{"compound": "titanium aluminum nitride (Ti3AlN)", "space_group": "Pm-3m, #221", "system": "+0.75% biaxial strain in the (001) plane", "method": "DFT-PBE", "calculated band gap [eV]": 0.0}
{"compound": "magnesium gold phosphide (MgAuP)", "space_group": "Pnma, #62", "method": "DFT (r2SCAN)", "density of states within about 0.4 eV of the Fermi level [states/eV per atom]": 0.133}
{"compound": "SiGe5N8", "space_group": "Pm", "method": "SCAN", "electron effective mass [electron masses]": 0.29}
{"compound": "Bi2Te3", "system": "sheet", "method": "HSE06@PBE", "electron affinity [eV]": 4.1}